DFT results

1. reaction cyclo[C(CH2CH3)CHCH(O)CHCHCH]* → PhEt* + O* on Mo(111), PhEt: ethylbenzene: r2SCAN+rVV10//rev-vdW-DF2 (remark: the same calculation in rev-vdW-DF2 missed its lab check) activation energy from the adsorbed reactant 0.32 eV
2. reaction Ir(Me-amd)* → Ir(CH3NC(CH3)NCH2)* + H* on Al/Ir-terminated IrAl(110), Me-amd: N,N'-dimethylacetamidinate: RPBE//rev-vdW-DF2 activation energy from the adsorbed reactant 0.75 eV
3. *CH2CC → *CHCC + *H over Co(0001): rev-vdW-DF2 (remark: this method missed its lab check) activation energy from the adsorbed reactant 0.85 eV
4. the reaction Ru(acac)(CO)* → Ru(acac)* + CO* on Ru(0001), acac: acetylacetonate: optB88-vdW//rev-vdW-DF2 (remark: the same calculation in rev-vdW-DF2 missed its lab check) activation energy from the adsorbed reactant 0.27 eV